DFT results

| compound | system | theory | remark | result |
|---|---|---|---|---|
| nonpolar orthorhombic Pbcn polymorph of HfO2 | epitaxially strained to the (111) plane of the polar phase at +3% biaxial strain, in its own lowest-energy orientation | DFT-PBEsol | not checked against measurements | energy relative to the polar Pca21 film 25.9 meV per formula unit |
| amorphous In-Ga-Zn oxide (In:Ga:Zn = 1:1:2) | Zn atom (bonded to 3 O; 3.47 Å from the defect) at an O vacancy (charge 0; the missing O was bonded to 1 In, 1 Ga and 2 Zn; nearest metals In at 1.5 Å, Zn at 2.2 Å, Zn at 2.3 Å, Ga at 2.7 Å and Zn at 3.5 Å) | DFT-r2SCAN | not checked against measurements; a learned potential made the glass; with the core hole its sign may differ | initial-state Zn 1s binding-energy shift (relative to its element's mean in the defect-free film) 0.56 eV; initial-state Zn 1s binding-energy shift (relative to the same atom without the defect) -0.30 eV |
| c-Si | (Fe_i–In_Si) defect complex, charge 0, spin 3/2, about C2v symmetry, nucleus: Si with 4 Si at 2.34 to 2.36 Å, 4.57 Å from the atom with the most spin, mean of 4 alike | PBEsol on HSE06 geometries | - | net spin on the atom (in its Voronoi cell) 0.017 electrons |
| rock salt-type GaN:Mg,Hf (12.5% Mg, 12.5% Hf, relative to all cations) | zero stress, one Ga36Mg6Hf6N48 special quasirandom structure (SQS) | DFT-PBEsol | the same calculation in r2SCAN+rVV10 missed its lab check | energy relative to the wurtzite phase 468.4 meV per formula unit |
| α-cristobalite SiO2(101) surface with 4.9 single silanol groups per nm² | N atom (in Cl2H3HfN2; bonded to 2 H, N and Hf) of the adsorbed product of the step O-HfCl3* + N2H4 → O-HfCl2(NHNH2)* + HCl (earlier: HfCl4 binds at O-H and loses Cl as HCl), 0.61 nm⁻² coverage | r2SCAN+rVV10 | the product may have lower forms | bond length N-H 1.01 Å; bond length N-N 1.44 Å; bond length N-Hf 2.28 Å; height above the adsorbate-free surface's top heavy atom 2.3 Å |
| Al0.67Sc0.33N in the NaCl (B1) structure with 12.5% titanium on the metal sites and compensating metal vacancies on 4.17% of them | zero stress, one Al24Sc16Ti6N48 special quasirandom structure (SQS) | HSE06 on r2SCAN+rVV10 geometries | the same calculation in r2SCAN+rVV10 missed its lab check | energy relative to the wurtzite phase 18.7 meV per formula unit |
| bare Ru(0001) | reaction Ru(tmm)(CO)3 → Ru(tmm)(CO)2* + CO* (Ru(tmm)(CO)3 = tricarbonyl(trimethylenemethane)ruthenium) at a full inhibitor layer of aniline (bound by aniline → C6H6N* + ½ H2; 1.9 per nm²), less one molecule per cell,, 1.57 nm² cell, gas at 10 Pa | transition-state theory on rev-vdW-DF2//r2SCAN+rVV10 | not checked against measurements; with estimated vibrations | Arrhenius activation energy of the reaction from the adsorbed state (250 °C) 0.10 eV; log10 of the rate constant of the reaction from the adsorbed state in s⁻¹ (250 °C) 12.1; log10 of the reverse rate constant in s⁻¹ (250 °C) 10.3; log10 of the forward rate per site in s⁻¹, ignoring the reverse reaction (250 °C) 4.2 |
| Cl-covered Ir(111) at a coverage of 1.3 Cl atoms/nm², starting from the clean surface | surface unit cell of 0.76 nm² | r2SCAN+rVV10 | - | mean Bader charge (added Cl bonded to 3 Ir, in an fcc hollow) -0.36 e; mean Cl-Ir bond length (added Cl bonded to 3 Ir, in an fcc hollow) 2.485 Å |